Calculated properties

Formula	Symmetry	Method	N(E$_F$) [per eV per atom]
V$_2$Mo$_6$Al	C2/m	r2SCAN meta-GGA	0.75
CoUSe$_3$	Pnma	r2SCAN meta-GGA	0.28
Ag$_4$Au$_4$In	I4/mmm	r2SCAN meta-GGA	0.25
LaAgIn$_3$	C2/m	r2SCAN meta-GGA	0.39
ZrTa$_{14}$Nb	Cmmm	r2SCAN meta-GGA	1.35
Ba$_3$Ag$_2$Ge$_2$	C2/m	r2SCAN meta-GGA	0.66
VBi	Pmma	r²SCAN+rVV10	0.45
Ba8PtIn2	C2/m	r2SCAN meta-GGA	0.72
Ba2Mg5Zn4	C2/m	r2SCAN meta-GGA	0.55
Sc$_2$Se	Pnma	r2SCAN meta-GGA	0.72
Rh$_2$GeAs	Pmc2$_1$	r2SCAN meta-GGA	0.16
BaRhAg$_2$In$_4$	R-3m	r2SCAN meta-GGA	0.35
Ba2AlS4	P21/m	r²SCAN+rVV10	0.078
Sc2Ni2Be	C2/c	r2SCAN meta-GGA	0.72
YMg$_4$	I4/m	r2SCAN meta-GGA	0.54
TiCoIn	P-62m	r2SCAN meta-GGA	0.60
ScZrNiSi2	C2/m	r2SCAN meta-GGA	0.43
LaPdScSe3	P21/m	r2SCAN meta-GGA	0.035
Pd$_3$GaO$_6$	Cmmm	r2SCAN meta-GGA	0.32
Mg$_{14}$NiGa	Amm2	r2SCAN meta-GGA	0.35
Hf$_2$Ir$_6$B	Fm-3m	r2SCAN meta-GGA	0.34
ScZr2Si2	P4/mbm	r2SCAN meta-GGA	0.66
ZrTiPd14	P4/mmm	r2SCAN meta-GGA	0.86
VPd2Pt3	P21/m	r2SCAN meta-GGA	0.88